First-principles data

rev-vdW-DF2//r2SCAN+rVV10 predicts that NF3 adsorbed on hydroxylated bixbyite In2O3(111), with 3.4 bridging OH per nm² (coverage 0.56 per nm², reacted: split into NO (with O from the surface, on O) and 3 × F (on In), 3 F-N bonds opened) (remark: not checked against measurements; other products may be lower) has a reactive chemisorption energy, gas-phase reference (negative = exothermic) of -4.91 eV.

rev-vdW-DF2 predicts that H₂Se adsorbate on a clean TiSi₂(001) substrate (C54 phase) (coverage 0.64 per nm², reacted: split into SeH (on Si and Ti) and H (on Si and Ti), 1 Se-H bond opened) (remark: not checked against measurements; the thin slab distorts; the surface is metastable, as it has a lower form; other products may be lower) has a reactive chemisorption energy, gas-phase reference (negative = exothermic) of -1.91 eV.

RPBE-D3//r2SCAN+rVV10 predicts that GaMe3 adsorbed on bare diamond(100), with symmetric dimers (2×1) (coverage 0.99 per nm², reacted: split into GaCH3 (on C) and 2 × CH3 (on C), 2 Ga-C bonds opened) (remark: the same calculation in r2SCAN+rVV10 missed its lab check; other products may be lower) has a reactive chemisorption energy, gas-phase reference (negative = exothermic) of -4.76 eV.

r2SCAN+rVV10 predicts that 1,3-C4F6 on bare aluminum(111) (coverage 0.91 per nm², reacted: split into 2 × F (on Al) and C4F4 (on Al), 2 C-F bonds opened) (remark: this method missed its lab check; other products may be lower) has a reactive chemisorption energy, gas-phase reference (negative = exothermic) of -5.06 eV.

r2SCAN+rVV10 predicts that dicobalt hexacarbonyl tert-butylacetylene adsorbed on bare TiN(111), ending in Ti (coverage 0.68 per nm², reacted: split into Co2C12H9O6 (on Ti) and H (on Ti), 1 C-H bond opened) (remark: this method missed its lab check; the slab's magnetism is unchecked; the slab's magnetism is probably much exaggerated; other products may be lower) has a reactive chemisorption energy, gas-phase reference (negative = exothermic) of -14.95 eV.

HSE06-D3//r2SCAN+rVV10 predicts that O₃ adsorbed on Ge(110)-(1×1)-H with monolayer H termination of the top Ge atoms (coverage 0.74 per nm², reacted: split into O2 (on Ge) and O (on Ge), 1 O-O bond opened) (remark: not checked against measurements; other products may be lower) has a reactive chemisorption energy, gas-phase reference (negative = exothermic) of -4.43 eV.

ωB97M-V//r2SCAN+rVV10 predicts that SiH₂Cl₂ adsorbed at the bare (101̄0) face of β-Si₃N₄ (coverage 0.76 per nm², reacted: split into SiH2Cl (on N) and Cl (on Si), 1 Si-Cl bond opened) (remark: not checked against measurements; other products may be lower) has a reactive chemisorption energy, gas-phase reference (negative = exothermic) of -4.37 eV.

r2SCAN+rVV10 predicts that Hf(OiPr)4 adsorbed on Si0.5Ge0.5(100)-(2×1), with one H on each dimer atom (coverage 0.41 per nm², reacted: its Hf on 1 Ge, 1 of its O on 1 Si, inserted into a surface bond, and in the surface 1 Ge-Si bond opened) (remark: not checked against measurements; one random arrangement of the alloy; counts from the monomer, though the vapour can be largely dimers; other products may be lower) has a reactive chemisorption energy, gas-phase reference (negative = exothermic) of -0.89 eV.

vdW-DF2 predicts that acetylacetone (enol) adsorbed on bare Nb(110) (coverage 0.81 per nm², reacted: split into C5H7O2 (on Nb) and H (on Nb), 1 O-H bond opened) (remark: the same calculation in r2SCAN+rVV10 missed its lab check; other products may be lower) has a reactive chemisorption energy, gas-phase reference (negative = exothermic) of -3.98 eV.

r2SCAN+rVV10 predicts that CF on hydroxylated anatase TiO₂(001) with 4.7 terminal OH per nm² (coverage 0.78 per nm², reacted: split into CO (with O from the surface, unbound) and F (on Ti), 1 C-F bond opened) (remark: not checked against measurements; electrons probably enter the slab's conduction band, so it's sensitive to the cell and method; the real surface's reconstruction is left out; other products may be lower) has a reactive chemisorption energy, gas-phase reference (negative = exothermic) of -4.34 eV.

rev-vdW-DF2//r2SCAN+rVV10 gives NH₂ on α-Al₂O₃(0001) chlorinated to 5.1 terminal Cl per nm², with 5.1 bridging OH per nm² (coverage 0.73 per nm², reacted: NH3 (with H from the surface, unbound)) (remark: not checked against measurements; other products may be lower) a reactive chemisorption energy, gas-phase reference (negative = exothermic) of -1.72 eV.

r2SCAN+rVV10 gives NO adsorbed on Si(110)-(1×1)-H with monolayer H termination of the top Si atoms (coverage 0.80 per nm², reacted: its N on 2 Si, inserted into a surface bond, and in the surface 1 Si-Si bond opened) (remark: not checked against measurements; other products may be lower) a reactive chemisorption energy, gas-phase reference (negative = exothermic) of -0.81 eV.

HSE06-D3//r2SCAN+rVV10 gives SrO-terminated tetragonal SrTiO₃(001), hydroxylated with 3.3 two-Sr-bridging OH and 3.3 lattice OH per nm², with BCl₃ adsorbed (coverage 0.83 per nm², reacted: split into BCl2 (on O and Sr) and Cl (on Sr), 1 B-Cl bond opened) (remark: not checked against measurements; the real surface's reconstruction is left out; the surface is metastable, as it has a lower form; other products may be lower) a reactive chemisorption energy, gas-phase reference (negative = exothermic) of -3.61 eV.

rev-vdW-DF2//r2SCAN+rVV10 gives SiBr₄(ads) on bare monoclinic-phase HfO₂(1̄11) (coverage 0.76 per nm², reacted: split into SiBr3 (on Hf and O) and Br (on Hf), 1 Br-Si bond opened) (remark: not checked against measurements; other products may be lower) a reactive chemisorption energy, gas-phase reference (negative = exothermic) of -2.67 eV.

r2SCAN+rVV10 predicts that SiMe3Cl adsorbed on GaN(10-10), with one OH on each top Ga and one H on each top N (coverage 1.01 per nm², reacted: split into SiC3H10O (with OH from the surface, unbound) and Cl (on Ga), 1 Si-Cl bond opened) (remark: not checked against measurements; other products may be lower) has a reactive chemisorption energy, gas-phase reference (negative = exothermic) of -1.31 eV.

ωB97M-V//r2SCAN+rVV10 predicts that MoO₂Cl₂ on OH/H-terminated GaAs(110), one OH per top Ga and one H per top As (coverage 0.74 per nm², reacted: split into MoO3Cl (with O from the surface, unbound) and Cl (on Ga), 1 Mo-Cl bond opened) (remark: not checked against measurements; the surface is metastable, as it has a lower form; other products may be lower) has a reactive chemisorption energy, gas-phase reference (negative = exothermic) of -1.69 eV.